r2SCAN with a full core hole gives an O atom (of a hydroxyl; neighbours Ga at 1.83 Å (which has 4 O), Ga at 1.94 Å (4 O); H at 1.006 Å; 1.01 Å from the defect) at interstitial H (charge +1; as a hydroxyl; nearest metals Ga at 2.3 Å, Ga at 2.4 Å, Ga at 2.4 Å, Ga at 2.5 Å and Ga at 2.9 Å) in amorphous Ga2O3 (1 eV broadening applied, energy calibrant: measured ZnO peak) (remark: such values missed their lab check; a learned potential made the glass) an onset of the O K-edge absorption (where the cross-section reaches 0.25 Mb) of 534.06 eV, a centroid of the O K-edge absorption (over 528 to 548 eV) of 540.01 eV and a peak energy of the O K-edge absorption (the only peak) of 539.8 eV.